DFT-r2SCAN predicts that As<sub>2</sub>ClO<sub>10</sub>Pr<sub>5</sub> in C2/m, no. 12 has an electron effective mass of 0.83 electron masses.